Computed values

Task: estimate the ωB97X-D3(BJ) result for the transition state of the gas-phase ligand exchange Ir(acac)(cod) + BH3 → IrH(cod) + BH2OC(CH3)(CHC(CH3)(O)) (singlet path, step 2 of 2; acac: acetylacetonate, cod: 1,5-cyclooctadiene).
Answer: distance between the Ir and O atoms whose bond is broken in the reaction 2.05 Å, MBO of the Ir–O bond that breaks in the reaction 0.40, distance between the B and H atoms whose bond is broken in the reaction 1.98 Å, MBO of the B–H bond that breaks in the reaction 0.16, iridium–hydrogen distance for the bond that the reaction forms 1.60 Å and Mayer bond order for the iridium–hydrogen bond established in the course of the reaction 0.80

Task: estimate the optB86b-vdW result for a bilayer of α-In2Se3-type Ga2S3 (fourfold side down) on α-In2Se3-type Ga2S3 (fourfold side up) in AcBbA CbBaC stacking (stacking sequence read from the bottom up, capital letters denote anions) (remark: not checked against measurements; sensitive to the choice of valence shells).
Answer: energy relative to AcBbA BaAcB stacking -2.50 meV per unit cell and vertical separation between the closest atomic planes of neighboring layers 3.101 Å

Q: What does PBEsol on r2SCAN geometries give for Cu in solid solution in cubic WN in Pm-3m (Δμ_i ≤ 0 and vacancy E_f ≥ 0 as the only bounds on the rich limits, no limits from other compounds) (remark: not checked against measurements; this route is in doubt)?
A: The equilibrium E_a for interstitial diffusion from the ground-state site, W-rich is 4.20 eV and the equilibrium E_a for interstitial diffusion from the ground-state site, N-rich is 4.43 eV.

Task: estimate the DFT-PBEsol result for P at the Cu/β-Si₃N₄ coincidence phase boundary, (111) plane of Cu against (0001) plane of β-Si₃N₄ (solute coverage 1 atom per 0.50 nm², 9:1 coincidence cell, 0° rotation, Si₃N₄ strained -0.3% and -0.3%) (remark: the same calculation in r2SCAN missed its lab check; an idealized interface, with no sites tried inside the Si3N4; the conductor would break within itself first; the fracture surfaces are metastable; includes a transfer of charge that parted faces wouldn't have).
Answer: Rice-Wang change in work of separation per solute atom, solute on the Si₃N₄ fracture surface (negative if embrittling) 0.13 eV

Task: estimate the harmonic transition-state theory on r2SCAN+rVV10//rev-vdW-DF2 result for the conversion of adsorbed Al(CH₃)₂Cl₂ and adsorbed CoCl into adsorbed Al(CH₃)Cl₂ and adsorbed Co(CH₃)Cl on Al/Co-terminated CoAl(110) (remark: the same calculation in rev-vdW-DF2 missed its lab check on barriers; the energy of spin polarization is rev-vdW-DF2's; the slab's lower magnetic state isn't used; further bonds break past the saddle).
Answer: log10 of the backward rate constant in site⁻¹ s⁻¹ at 300 °C and unit coverages 11.5

Q: What does DFT-r2SCAN give for an O atom (neighbours In at 2.09 Å (which has 5 O), In at 2.10 Å (6 O), In at 2.10 Å (3 O); 3.03 Å from the defect) at interstitial H (charge -1; as H on metal; nearest metals In at 1.7 Å, In at 3.1 Å, In at 3.2 Å, Ga at 3.4 Å and Ga at 3.5 Å) in amorphous indium gallium zinc oxide with an atomic ratio of In:Ga:Zn = 2:2:1 (remark: not checked against measurements; a learned potential made the glass; usually not the lowest form at this charge; includes a lasting rearrangement of the glass; without the cell's charged background, about 0.2 eV higher per unit of positive charge; with the core hole its sign may differ)?
A: The initial-state oxygen 1s core-electron binding energy minus its mean value in the film without defects is -0.82 eV and the initial-state ΔBE(O 1s) vs. the same atom without the defect is -0.29 eV.

Task: estimate the ωB97M-V//ωB97X-D3(BJ) result for gaseous SiCl(OMe) (name: chloro(methoxo)silicon).
Answer: Si 3s character of the vertically ionized orbital 39 %, Si 3p character of the vertically ionized orbital 26 %, Cl 3p character of the vertically ionized orbital 25 % and root-mean-square orbital radius r_rms of the electron removed by vertical ionization 1.7 Å

Q: What does HISS give for H interstitial in 2:3:1 (In:Ga:Zn) amorphous In-Ga-Zn oxide (mean of the values at the individual sites) (remark: a learned potential made the glass; not checked against measurements; leaves out levels buried in the valence band, so may be too shallow; some of its traps are shallow in r2SCAN, and may ionise in a larger cell)?
A: The filled Kohn-Sham defect level relative to the conduction band minimum (charge -1, as a hydroxyl beside two trapped electrons) is -1.51 eV.

Q: What does r2SCAN-D4//ωB97X-D3(BJ) give for the removal of one chlorine atom from an isolated MoHCl₄ molecule to leave MoHCl₃ (remark: not checked against measurements)?
A: The 0 K bond dissociation energy is 2.52 eV.

Task: estimate the B2GP-PLYP-D3(BJ)//ωB97X-D3(BJ) result for the gas-phase dissociative ionization e⁻ + PH2(NHMe) → PH2 + NHMe⁺ (rearranged) + 2 e⁻ (remark: not checked against measurements).
Answer: thermochemical threshold E_th(0 K) 8.95 eV

Q: What does r2SCAN+rVV10 give for Ga_Al substitutional defect at the 180° DW on (10-10) in wz-AlN (IDB* (zigzag) domain wall, total defect charge q = 0, one per 185 Å² of wall area)?
A: The minimum Ga bond length at the lowest-energy domain-wall site is 1.93 Å, the Bader charge on Ga at the lowest-energy domain-wall site is 1.66 e, the d_min(Ga) in the preferred domain is 1.94 Å and the net Bader charge of Ga in the lower-energy domain is 1.66 e.

Task: estimate the PBEsol ΔSCF on r2SCAN+rVV10 geometries result for a C atom (bonded to 2 N, and to Si of the surface) of intact adsorbed 1,3-dimethylimidazol-2-ylidene on dried non-crystalline SiO₂ with strained, surface-exposed Si and free OH at an areal density of 1.4 nm⁻² (coverage = 0.69/nm2) (remark: its lab check passed, but had no case like this; one small patch, and a learned potential made the glass; the surface is metastable, as it has a lower form).
Answer: C 1s core-electron binding energy (CEBE) from the adsorbate-free substrate's vacuum level on a scale anchored to one measured line 292.41 eV

Task: estimate the DFT-PBEsol result for polar orthorhombic (Pca2_1) ZrO₂, Al on 12.5% of cation sites, Si on 6.25% of cation sites, compensating O vacancies on 3.12% of O sites (unstressed, disorder represented by a single Zr₂₆Al₄Si₂O₆₂ quasirandom cell) (remark: not checked against measurements; the polar phase is strongly distorted).
Answer: lattice constant a 5.246 Å, b-axis length 4.995 Å and c-axis lattice constant 5.018 Å

Task: estimate the HISS result for an interstitial H2O (molecular or as 2 OH) in a-In-Ga-Zn-O with In:Ga:Zn = 1:1:4 (at a site beside a void where it rests at charge 0 as two hydroxyls, with O bonded to Zn at 2.06 Å, Zn at 2.14 Å, In at 2.20 Å, and O bonded to Zn at 2.06 Å, In at 2.20 Å, Fermi level at the conduction band minimum, against water vapour) (remark: a learned potential made the glass; not checked against measurements, and a related check on crystals missed; without dispersion; one site in one model).
Answer: E_form, charge state 0 -1.36 eV

Task: estimate the r2SCAN+rVV10 with HSE06 band edges result for a Cr interstitial (Crᵢ) in triclinic Ge₄Se₃S in P-1 (ordered alloy, chemical potentials referenced to the elemental phases) (remark: a lower state may be missing; not checked against measurements).
Answer: ΔH_f (E_F = E_VBM + E_g/2) 1.00 eV and stable charge state q at midgap E_F 1 e

Q: What does DFT-r2SCAN give for a free-standing wire, 0.94 nm across and running along [10-10], of hexagonal Ru in P6₃/mmc (24 atoms per unit cell) (remark: not checked against measurements; magnetic here, unlike the bulk, perhaps spuriously)?
A: The excess energy with respect to bulk at 0 K is 1.223 eV/atom and the excess energy per unit nominal surface area at 0 K is 3.40 J/m².

Q: What does HSE06 on r2SCAN geometries give for an O atom (bonded to 1 Ga and 2 Zn; 2.59 Å from the defect) at an O vacancy (charge +2; the missing O was bonded to 1 Ga and 2 Zn; nearest metals Zn at 2.1 Å, Ga at 2.5 Å, Zn at 2.5 Å, Ga at 2.6 Å and Ga at 3.7 Å) in amorphous Ga-Zn-O with Ga:Zn = 1:2 (remark: such values missed their lab check; a learned potential made the glass)?
A: The electric quadrupole coupling constant C_Q of the O-17 nucleus is 4.43 MHz.

Q: What does HSE06 + Boltzmann transport with a constant mean free path give for tetragonal Pt₃Al in P4/mbm (relaxed using the r2SCAN functional) (remark: not checked against measurements)?
A: The orbital magnetoresistance with the field perpendicular to the current (three-axis average, field × mean free path = 100 T nm) is 2.8 %, the orbital magnetoresistance with the field perpendicular to the current (three-axis average, field × mean free path = 1000 T nm) is 56 %, the relative resistivity change from orbital motion in a longitudinal magnetic field, averaged over three axes at Bℓ = 100 T nm is 1.5 % and the relative resistivity change from orbital motion in a longitudinal magnetic field, averaged over three axes at Bℓ = 1000 T nm is 24 %.

Q: What does transition-state theory on RPBE//r2SCAN+rVV10 give for the reaction O-H* + GaMe3 → O-GaMe2* + CH4 (first ligand exchange) on hydroxylated monoclinic HfO2(001), with 7.6 bridging OH per nm² (calculated in a cell of 1.06 square nanometers) (remark: r2SCAN+rVV10 missed its lab check on barriers)?
A: The lg(r/s⁻¹) per vacant site for reaction from the gas phase at 200 °C and 1 Torr is -8.1, the lg(r/s⁻¹) per vacant site for reaction from the gas phase at 300 °C and 1 Torr is -6.7 and the lg(r/s⁻¹) per vacant site for reaction from the gas phase at 400 °C and 1 Torr is -5.7.

Q: What does PBEsol on HSE06 geometries give for Sn on Si's site in Si2N2O in Cmc21 (charge -1, spin 1/2, about C1 symmetry, nucleus: N with 2 Si at 1.66 Å and 1 Sn at 2.07 Å, 2.07 Å from the atom with the most spin) (remark: this charge is never the stable one)?
A: The ¹⁴N isotropic hyperfine coupling constant is 50.2 MHz, the ¹⁴N dipolar HFCC A_dip (A∥ = A_iso + 2A_dip) is 7.30 MHz, the ¹⁴N NQCC is -1.71 MHz and the site spin magnetisation (Voronoi-cell integration) is 0.156 electrons.

Q: What does DD-r2SCAN give for a C interstitial (Cᵢ) in alpha-Al₂O₃ in R-3c (total magnetic moment 0 μB for q = +2 and 1 μB for q = +1, metastable configuration at q = +2) (remark: the same atoms are lower as another defect; one charge is never the lowest (negative U); such values missed their lab check)?
A: The vertical excitation energy from the defect level to the CBM, initial charge state +1 is 7.16 eV and the vertical optical emission energy, defect to valence band, charge +1 before capture is 2.99 eV.

Q: What does DFT-r2SCAN give for a Ga atom (neighbours O at 1.75, 1.80 and 1.80 Å; nearest metal Zn at 2.78 Å; 2.29 Å from the defect) at an O vacancy (charge +2; the missing O was bonded to 2 Ga and 1 Zn; nearest metals Ga at 2.3 Å, Ga at 2.8 Å, Zn at 3.4 Å and In at 4.0 Å) in underdense amorphous InGaZnO₄ of density 5.24 g/cm³ (remark: such values missed their lab check; a learned potential made the glass)?
A: The ⁷¹Ga quadrupole coupling C_Q (eQV_zz/h) is 59.9 MHz and the electric field gradient asymmetry parameter is 0.19.

Q: What does PBEsol ΔSCF on r2SCAN+rVV10 geometries give for a surface Mo atom (bonded to 10 Mo, and to O of the adsorbate; 0.1 Å above the adsorbate-free surface's top heavy atom; one of 3 alike) beside intact adsorbed Si(OEt)4 on bare Mo(110) (coverage 0.89 per nm²) (remark: its lab check passed, but had no case like this; partly dissociated, with a bond stretched by over 18%)?
A: The molybdenum 3d5/2 electron binding energy below the Fermi level after calibration against a single experimental peak is 227.85 eV and the E_B(Mo 3d5/2) − E_B(substrate Mo 3d5/2) is -0.05 eV.

Task: estimate the r2SCAN (VASP) result for Tl solute atom at an Ge lattice site, coherent TB on (111), in cubic Ge in Fd-3m (q = -1) (remark: not checked against measurements).
Answer: segregation energy at the site closest to the fault plane (negative = bound) -0.034 eV